Calculated properties

Compound; Symmetry; System; Method; Remark; Classical hole capture barrier at charge -1 from the configuration coordinate diagram [eV]; Hole capture barrier from Marcus theory (initial charge state -1) [eV]
monoclinic HfO2; P21/c; Fe_Hf center, net spin 4 μB at charge 0 and 5 μB at charge -1; HISS; "the spin is unsure; the host also self-traps holes; such barriers missed their lab check, and real ones can be far lower"; 0.00; 0.01